Simulation summary

film of cubic Rb2PtCl6 (110) on cubic RbAu (110) | r2SCAN+rVV10 with HSE06 band edges | valence offset (film less substrate): -2.26 eV | conduction offset (film less substrate): 0.57 eV
film of orthorhombic SiS2 (010) on tetragonal SrMoO4 (001) | r2SCAN+rVV10 with HSE06 band edges | valence offset (film less substrate): 0.94 eV | conduction offset (film less substrate): -0.37 eV
film of trigonal Ac2O3 (0001) on InSe (0001) (P63/mmc) | r2SCAN+rVV10 with HSE06 band edges | valence offset (film less substrate): -0.28 eV | conduction offset (film less substrate): 3.48 eV
P21 HfZrO4(10-2) [ferroelectric hafnia (210)] on Cmc21 Bi2SiO5(100) | r2SCAN+rVV10 with HSE06 band edges | valence offset (film less substrate): -0.23 eV
F-43m AlAs(110) on Fd-3m Si(110), fit 3 | HSE06 hybrid DFT (remark: this method missed its lab check) | valence offset (film less substrate): -0.48 eV | conduction offset (film less substrate): 0.37 eV
film of tetragonal PtS (110) on tetragonal CdZnTe2 (001) [zincblende (100)] | r2SCAN+rVV10 with HSE06 band edges | valence offset (film less substrate): -0.09 eV | conduction offset (film less substrate): -0.06 eV
Cmcm CaSO4(010) on Pm-3m CsPbF3(100) | r2SCAN+rVV10 with HSE06 band edges | valence offset (film less substrate): -3.46 eV
film of trirutile-type Bi2MgO6 (110) on cubic Li2S (110) | r2SCAN+rVV10 with HSE06 band edges | valence offset (film less substrate): -0.53 eV | conduction offset (film less substrate): -3.78 eV
P212121 GeF2(101) on R-3 MnTiO3(0001) | r2SCAN+rVV10 with HSE06 band edges | valence offset (film less substrate): -0.74 eV | conduction offset (film less substrate): 1.04 eV
film of cubic ZnTe (110) on cubic Mg2Sn (111) | r2SCAN+rVV10 with HSE06 band edges | valence offset (film less substrate): -1.03 eV | conduction offset (film less substrate): 0.96 eV
film of wurtz-stannite Cu2MgSiSe4 (010) on monoclinic BiS2 (10-1) | r2SCAN+rVV10 with HSE06 band edges | valence offset (film less substrate): 0.53 eV
film of α-NaFeO2-type KBiS2 (10-14) on hexagonal WSe2 (0001) | r2SCAN+rVV10 with HSE06 band edges | valence offset (film less substrate): -0.10 eV
film of tetragonal Cu2CdGeSe4 (103) on zircon-type HfSiO4 (101) | r2SCAN+rVV10 with HSE06 band edges | valence offset (film less substrate): 2.91 eV | conduction offset (film less substrate): -3.56 eV
film of cubic perovskite KTaO3 (100) on chalcopyrite MgGeP2 (001) | r2SCAN+rVV10 with HSE06 band edges | valence offset (film less substrate): -1.02 eV | conduction offset (film less substrate): 0.32 eV
film of cubic RbAu (110) on tetragonal InGaSb2 (100) [zincblende (110)] | r2SCAN+rVV10 with HSE06 band edges | valence offset (film less substrate): -0.36 eV | conduction offset (film less substrate): -0.30 eV
P-3m1 Ba3MgNb2O9(10-12) on I-4 Cu2ZnGeTe4(100) | r2SCAN+rVV10 with HSE06 band edges | valence offset (film less substrate): -2.92 eV | conduction offset (film less substrate): 0.95 eV